Simulation summary

Calculations on 2H-SiC [P63mc] (started as wurtzite) with SevenNet-0 (machine-learned potential) yield a ΔE relative to R3m of 5.61 meV atom⁻¹.